Computed values

CCSD(T)//ωB97X-D3(BJ) gives the ionizing collision of an electron with a free PHF<sub>2</sub> molecule producing PF<sub>2</sub> + H⁺ + 2e (remark: not checked against measurements) a 0 K thermochemical threshold energy of 16.78 eV.

r2SCAN+rVV10 predicts that the reaction O-H* + AlCl3 → O-AlCl2* + HCl (first ligand exchange) on a-HfO<sub>2</sub> with 6.7 OH/nm² (1.19 nm² cell) (remark: a more strongly bound state lies off this path; one patch of a glass that a learned potential made) has a ZPE(TS) − ZPE(adsorbed state) of -0.07 eV and a ΔZPE_ads before reaction of 0.04 eV.

DFT-r2SCAN gives YPdGa (Pnma, no. 62) (axes b < a < c) a length of lattice vector a of 6.986 Å, a lattice constant b of 4.455 Å and a lattice parameter c of 7.556 Å.

r2SCAN+rVV10 gives RuO<sub>4</sub> adsorbate on the clean (111) surface of rhodium (coverage 1.01 per nm², intact) (remark: partly dissociated, with a bond stretched by over 18%; at best metastable, as a reacted form is lower in r2SCAN+rVV10) a net atoms-in-molecules (Bader) charge on the adsorbate of -1.58 e and a change in work function on adsorption (ΔΦ) of 0.43 eV.

r2SCAN+rVV10//rev-vdW-DF2 predicts that the reaction Sc(cyclo[C(CH2)CHCHCHCH])* → Sc* + cyclo[C(CH2)CHCHCHCH]* on Al/Sc-terminated Al3Sc(111) precovered with 12.1 N per nm² (1.16 nm² cell) (remark: the same calculation in rev-vdW-DF2 missed its lab check on clean surfaces' barriers; the layer has a lower arrangement that the search missed; the surface itself rearranges; counts from the reactant's rearranged layer; the top may be too high, as its layer is in a higher form than the reactant's; may include a further rebuilding of the surface) has a change in apparent activation energy relative to the clean surface, both measured from the gas phase of -1.57 eV.

r2SCAN+rVV10//rev-vdW-DF2 predicts that the reaction Mo((CH3)3CN)2N* → Mo((CH3)3CN)N* + (CH3)3CN* on Mo/N-terminated β-Mo2N(001) (remark: the same calculation in rev-vdW-DF2 missed its lab check; the program warned about an electronic state; the saddle has no imaginary mode on a rigid slab) has an activation energy from the adsorbed reactant of 1.00 eV.

r2SCAN+rVV10 predicts that (cyclopentadienyl)tris(dimethylamido)hafnium adsorbed on amorphous SiO2 with 4.1 Si-CH3 per nm² (1.45 nm² cell) (remark: one patch of a glass that a learned potential made; the slab may have a lower form) has a change in the cell's dipole moment on adsorption (positive if its positive end points outward) of -0.08 e Å, a ZPVE contribution to the adsorption energy of 0.03 eV and a molar entropy of adsorption (harmonic) at 250 °C and 1 bar of -207 J/(mol K).

DFT-r2SCAN gives Hf<sub>0.5</sub>Zr<sub>0.5</sub>O<sub>2</sub> (Pca2₁) ((101) film at -2% biaxial strain, one quasi-random Hf16Zr16O64 cell) (remark: not checked against measurements) an ε<sub>r</sub>^S (static, mean) of 22.4, a through-thickness static dielectric constant at fixed strain of 23.4, a mean high-frequency relative permittivity of 4.88, a static dielectric constant along the long a axis at fixed strain of 20.0, a clamped static relative permittivity along b of 23.0 and a static relative permittivity ε<sub>r</sub> along the polar c-axis at constant strain of 24.3.

DFT-r2SCAN gives C (Fd-3m, no. 227) (in tension along [100], other stresses relaxed) a lateral strain ε<sub>lat</sub> parallel to [010] at 1% axial extension of -0.1 %, a lateral strain ε<sub>lat</sub> parallel to [010] at 2.5% axial extension of -0.2 %, a lateral strain ε<sub>lat</sub> parallel to [010] at 5% axial extension of -0.3 %, a lateral strain ε<sub>lat</sub> parallel to [010] at 7.5% axial extension of -0.4 %, a lateral strain ε<sub>lat</sub> parallel to [010] at 10% axial extension of -0.4 % and a lateral strain ε<sub>lat</sub> parallel to [010] at 12.5% axial extension of -0.4 %.

HSE06 on r2SCAN+rVV10 geometries predicts that scandium-doped Hf<sub>0.5</sub>Zr<sub>0.5</sub>O<sub>2</sub>, monoclinic P21/c polymorph, 12.5% cation-site substitution, 3.12% of O sites vacant as compensation (stress-free, one quasi-random Hf14Zr14Sc4O62 cell) (remark: not checked against measurements) has an energy relative to the polar orthorhombic Pca2_1 phase of -59.8 meV per formula unit.

DFT (LDA) gives AlN (wurtzite), Sc content 16.7% of cation sites ((0001) film at -2% biaxial strain, one quasi-random Al40Sc8N48 cell, single domain) (remark: not checked against measurements) a d<sub>33</sub>,f along the film normal of 4.84 pm/V.

r2SCAN+rVV10 predicts that a single Cu adatom on the Ru_0.75Co_0.25 top layer of Ru(0001) (remark: not checked against measurements; the added element's arrangement is assumed) has an E<sub>d</sub> (hopping, easiest direction) of 0.129 eV.